| formula | space group | method | V/N [Å³/atom] |
|---|---|---|---|
| Hf2Co2Au | P4/mbm | r²SCAN | 16 |